InNi2Sb in Pmn21, #31 was studied in PET-OMat-S (machine-learned potential), where its Hill-averaged shear modulus GH equals 29.06 GPa and its Young's modulus (Voigt–Reuss–Hill average) equals 78.52 GPa.

Te5Se in C2 was studied in r²SCAN+D3(BJ), where its Hill-averaged shear modulus GH equals 14.13 GPa, its Young's modulus (Voigt–Reuss–Hill average) equals 34.86 GPa, its mixing energy relative to Te and Se in the P3121 structure equals -2.212 meV atom⁻¹, its VRH Poisson's ratio equals 0.233, its longitudinal sound speed in the polycrystalline material equals 2.604 km s⁻¹ and its transverse elastic wave velocity in the polycrystal equals 1.536 km s⁻¹.

Within CHGNet 0.3.0 (machine-learned potential), MoV2TiO8 in P-1, #2 is found to have a Hill-averaged shear modulus GH of 57.22 GPa, a Young's modulus (Voigt–Reuss–Hill average) of 154.1 GPa, a highest phonon frequency at q = 0 for the cell used in the calculation of 676.8 cm⁻¹, a VRH Poisson's ratio of 0.347, a longitudinal sound speed in the polycrystalline material of 7.174 km s⁻¹ and a transverse elastic wave velocity in the polycrystal of 3.475 km s⁻¹.

Nb3Ta3Co2S12 in P321, #150 was studied in PET-OMat-S (machine-learned potential), where its Hill-averaged shear modulus GH equals 63.64 GPa, its Young's modulus (Voigt–Reuss–Hill average) equals 150.7 GPa, its highest phonon frequency at q = 0 for the cell used in the calculation equals 394.7 cm⁻¹ and its alloy formation enthalpy from the P6322 parent compounds CoTa3S6 and CoNb3S6 equals -1.493 meV atom⁻¹.

Within PET-OMat-S (machine-learned potential), Mo3NbHf2N6 in P-62m, #189 is found to have a Hill-averaged shear modulus GH of 186.7 GPa, a Young's modulus (Voigt–Reuss–Hill average) of 467.0 GPa, a highest phonon frequency at q = 0 for the cell used in the calculation of 595.6 cm⁻¹, an alloy formation enthalpy from the P-6m2 parent compounds NbMoN2 and HfMoN2 of -18.57 meV atom⁻¹, a VRH Poisson's ratio of 0.251 and a longitudinal sound speed in the polycrystalline material of 7.311 km s⁻¹.

Bi4Sb4Se6TeS5 in Pm, #6 was studied in PET-MAD-S 1.6+D3(BJ) (machine-learned potential), where its Hill-averaged shear modulus GH equals 18.96 GPa, its Young's modulus (Voigt–Reuss–Hill average) equals 48.38 GPa, its highest phonon frequency at q = 0 for the cell used in the calculation equals 260.3 cm⁻¹, its alloy formation enthalpy from the R3m parent compounds Bi2Sb2Se3Te3 and Bi2Sb2Se3S3 equals 8.770 meV atom⁻¹ and its VRH Poisson's ratio equals 0.276.

Al12Mo2NbTa in Pmmm, #47 was studied in MACE-MPA-0 (machine-learned potential), where its Hill-averaged shear modulus GH equals 100.6 GPa, its Young's modulus (Voigt–Reuss–Hill average) equals 249.2 GPa and its VRH Poisson's ratio equals 0.238.

Within PET-OMat-S+D3(BJ) (machine-learned potential), ZrHf2S6 in C2/m, #12 is found to have a Hill-averaged shear modulus GH of 28.79 GPa and a Young's modulus (Voigt–Reuss–Hill average) of 70.40 GPa.

Al2PSb in P3m1, #156 was studied in MACE-MPA-0 (machine-learned potential), where its Hill-averaged shear modulus GH equals 31.27 GPa, its Young's modulus (Voigt–Reuss–Hill average) equals 81.80 GPa, its c11 equals 108.3 GPa, its c12 equals 50.95 GPa, its c13 equals 47.60 GPa and its c33 equals 131.6 GPa.

Ni5PtSi3 in Amm2 was studied in MACE-MPA-0 (machine-learned potential) (remark: doubtful: it relaxed to a cell whose proportions differ from the given one's by over 8%), where its Hill-averaged shear modulus GH equals 48.99 GPa, its Young's modulus (Voigt–Reuss–Hill average) equals 135.0 GPa, its highest phonon frequency at q = 0 for the cell used in the calculation equals 393.9 cm⁻¹, its alloy formation enthalpy from the P-62m parent compounds Pt2Si and Ni2Si equals 29.40 meV atom⁻¹, its VRH Poisson's ratio equals 0.377 and its longitudinal sound speed in the polycrystalline material equals 5.308 km s⁻¹.

Si4SnGe3 in Fmm2, #42 was studied in GFN1-xTB (tight binding), where its Hill-averaged shear modulus GH equals 36.09 GPa, its Young's modulus (Voigt–Reuss–Hill average) equals 93.97 GPa and its alloy formation enthalpy from the Pmma parent compounds SiGe and SiSn equals -85.01 meV atom⁻¹.

Zr2HfCN2 in P3m1, #156 was studied in MACE-MPA-0 (machine-learned potential), where its Hill-averaged shear modulus GH equals 162.2 GPa, its Young's modulus (Voigt–Reuss–Hill average) equals 402.7 GPa, its c11 equals 472.6 GPa, its c12 equals 149.2 GPa, its c13 equals 164.0 GPa and its c33 equals 437.0 GPa.

Within MACE-MPA-0 (machine-learned potential), In8AuPd in C222, #21 is found to have a Hill-averaged shear modulus GH of 6.78 GPa, a Young's modulus (Voigt–Reuss–Hill average) of 19.32 GPa, a highest phonon frequency at q = 0 for the cell used in the calculation of 141.4 cm⁻¹, an alloy formation enthalpy from the Ccce parent compounds AuIn4 and PdIn4 of -1.317 meV atom⁻¹, a VRH Poisson's ratio of 0.424 and a longitudinal sound speed in the polycrystalline material of 2.523 km s⁻¹.

Within SevenNet-l3i5 (machine-learned potential), GaInAlScO6 in R3, #146 is found to have a Hill-averaged shear modulus GH of 81.20 GPa, a Young's modulus (Voigt–Reuss–Hill average) of 212.3 GPa, a c11 of 313.6 GPa, a c12 of 146.2 GPa, a c13 of 112.9 GPa and a c33 of 287.3 GPa.

Within PET-OMat-S (machine-learned potential), Ni3P2Cl2 in C2/m is found to have a Hill-averaged shear modulus GH of 30.98 GPa, a Young's modulus (Voigt–Reuss–Hill average) of 82.92 GPa, a VRH Poisson's ratio of 0.338, a longitudinal sound speed in the polycrystalline material of 5.117 km s⁻¹, a transverse elastic wave velocity in the polycrystal of 2.530 km s⁻¹ and a θD from elastic constants of 341.8 K.

Within MACE-MPA-0 (machine-learned potential), Mo3Ta2 in Fmmm, #69 is found to have a Hill-averaged shear modulus GH of 92.95 GPa and a Young's modulus (Voigt–Reuss–Hill average) of 251.2 GPa.

SnSi5 in P21/m, #11 was studied in DFT (PBEsol), where its Hill-averaged shear modulus GH equals 51.58 GPa, its Young's modulus (Voigt–Reuss–Hill average) equals 127.8 GPa, its highest phonon frequency at q = 0 for the cell used in the calculation equals 497.9 cm⁻¹, its VRH Poisson's ratio equals 0.239, its Vickers hardness HV from an empirical formula equals 7.789 GPa and its longitudinal sound speed in the polycrystalline material equals 6.813 km s⁻¹.

Within SevenNet-l3i5 (machine-learned potential), MoTiSi2 in Pmn21, #31 is found to have a Hill-averaged shear modulus GH of 62.91 GPa, a Young's modulus (Voigt–Reuss–Hill average) of 168.0 GPa, a VRH Poisson's ratio of 0.335, a longitudinal sound speed in the polycrystalline material of 6.669 km s⁻¹, a transverse elastic wave velocity in the polycrystal of 3.321 km s⁻¹ and a θD from elastic constants of 454.4 K.

TiNbSi4 in Amm2 was studied in PET-OMAD-S (machine-learned potential), where its Hill-averaged shear modulus GH equals 90.43 GPa and its Young's modulus (Voigt–Reuss–Hill average) equals 224.3 GPa.

Within MACE-MPA-0 (machine-learned potential), Re4Y2SiGeC2 in Amm2, #38 is found to have a Hill-averaged shear modulus GH of 55.26 GPa, a Young's modulus (Voigt–Reuss–Hill average) of 150.1 GPa, a highest phonon frequency at q = 0 for the cell used in the calculation of 854.2 cm⁻¹, a VRH Poisson's ratio of 0.358, a longitudinal sound speed in the polycrystalline material of 4.787 km s⁻¹ and a transverse elastic wave velocity in the polycrystal of 2.252 km s⁻¹.

GaAl2B3N3P3 in P31m, #157 was studied in MACE-MPA-0 (machine-learned potential), where its Hill-averaged shear modulus GH equals 68.06 GPa, its Young's modulus (Voigt–Reuss–Hill average) equals 171.2 GPa, its highest phonon frequency at q = 0 for the cell used in the calculation equals 571.0 cm⁻¹ and its alloy formation enthalpy from the P3m1 parent compounds AlBNP and GaBNP equals 7.315 meV atom⁻¹.

Within PET-MAD-S 1.6 (machine-learned potential), NbTaHfC3 in I4mm, #107 is found to have a Hill-averaged shear modulus GH of 163.8 GPa, a Young's modulus (Voigt–Reuss–Hill average) of 403.2 GPa, a c11 of 468.7 GPa, a c12 of 209.7 GPa, a c13 of 75.93 GPa and a c33 of 590.2 GPa.

Sn3SiGe4 in P-43m was studied in GFN1-xTB (tight binding), where its Hill-averaged shear modulus GH equals 24.08 GPa, its Young's modulus (Voigt–Reuss–Hill average) equals 64.68 GPa, its alloy formation enthalpy from the F-43m parent compounds SiGe and SnGe equals -22.79 meV atom⁻¹, its VRH Poisson's ratio equals 0.343, its Vickers hardness HV from an empirical formula equals 3.637 GPa and its longitudinal sound speed in the polycrystalline material equals 4.380 km s⁻¹.

Within DFT (PBE), TaInO2S2 in Cmmm, #65 is found to have a Hill-averaged shear modulus GH of 47.24 GPa, a Young's modulus (Voigt–Reuss–Hill average) of 123.4 GPa, a VRH Poisson's ratio of 0.306, a longitudinal sound speed in the polycrystalline material of 5.153 km s⁻¹, a transverse elastic wave velocity in the polycrystal of 2.723 km s⁻¹ and a θD from elastic constants of 352.3 K.

AlInSb2 in P-4m2, #115 was studied in PBE+D3(BJ), where its Hill-averaged shear modulus GH equals 24.28 GPa, its Young's modulus (Voigt–Reuss–Hill average) equals 62.21 GPa, its c11 equals 85.03 GPa, its c12 equals 21.47 GPa, its c13 equals 36.19 GPa and its c33 equals 68.61 GPa.

Within DFT (PBEsol), ZnMg3Se4 in Pm-3m, #221 is found to have a Hill-averaged shear modulus GH of 42.59 GPa, a Young's modulus (Voigt–Reuss–Hill average) of 106.0 GPa, a c11 of 129.2 GPa, a c12 of 38.92 GPa and a c44 of 40.97 GPa.

Within MEAM (force field), elemental magnesium in Im-3m, #229 is found to have a Hill-averaged shear modulus GH of 18.68 GPa, a Young's modulus (Voigt–Reuss–Hill average) of 48.05 GPa, a c11 of 46.77 GPa, a c12 of 32.85 GPa, a c44 of 35.25 GPa and a VRH Poisson's ratio of 0.286. Experimentally, Mg (A3, P63/mmc) has a shear modulus of 17.3 GPa (298 K). Experimentally, Mg (hcp, P63/mmc) has a Young's modulus of 45 GPa (298 K) and a Poisson's ratio of 0.29 (polycrystal).

Ge5C3 in P-43m, #215 was studied in DFT (PBE), where its Hill-averaged shear modulus GH equals 93.89 GPa, its Young's modulus (Voigt–Reuss–Hill average) equals 222.2 GPa, its highest phonon frequency at q = 0 for the cell used in the calculation equals 580.8 cm⁻¹, its mixing energy relative to C and Ge in the Fd-3m structure equals 626.6 meV atom⁻¹, its VRH Poisson's ratio equals 0.183 and its Vickers hardness HV from an empirical formula equals 14.18 GPa.

Within MACE-MPA-0 (machine-learned potential), Al4GaInN6 in Cm, #8 is found to have a Hill-averaged shear modulus GH of 96.97 GPa, a Young's modulus (Voigt–Reuss–Hill average) of 244.9 GPa, a highest phonon frequency at q = 0 for the cell used in the calculation of 809.7 cm⁻¹, an alloy formation enthalpy from the Cmc21 parent compounds GaAl2N3 and InAl2N3 of 8.536 meV atom⁻¹, a VRH Poisson's ratio of 0.263 and a Vickers hardness HV from an empirical formula of 14.64 GPa.

Within SevenNet-0 (machine-learned potential), TiNi8GeSi6 in R3, #146 is found to have a Hill-averaged shear modulus GH of 24.10 GPa, a Young's modulus (Voigt–Reuss–Hill average) of 69.06 GPa, a c11 of 219.4 GPa, a c12 of 165.7 GPa, a c13 of 145.7 GPa and a c33 of 200.4 GPa.

Within PET-MAD-S 1.6 (machine-learned potential), GaInS3 in R32, #155 is found to have a Hill-averaged shear modulus GH of 26.36 GPa, a Young's modulus (Voigt–Reuss–Hill average) of 71.90 GPa, a c11 of 138.4 GPa, a c12 of 81.45 GPa, a c13 of 54.70 GPa and a c33 of 135.8 GPa.

Within MACE-MPA-0 (machine-learned potential), Sn4SiGe3O16 in Immm, #71 is found to have a Hill-averaged shear modulus GH of 108.6 GPa, a Young's modulus (Voigt–Reuss–Hill average) of 275.0 GPa, a highest phonon frequency at q = 0 for the cell used in the calculation of 757.0 cm⁻¹ and an alloy formation enthalpy from the Cmmm parent compounds SnGeO4 and SnSiO4 of 1.669 meV atom⁻¹.